Computed values

DFT (PBEsol) run on BaAg2SiSe2S2 in Fmm2 (remark: doubtful) finished: mean electronic dielectric constant ε_∞ = 7.369, n_avg (long-wavelength limit, mean over directions) = 2.715
LDA+SOC run on MnBaGe in P4/nmm, at 2 GPa finished: magnetization M = 0.70 μ_B/atom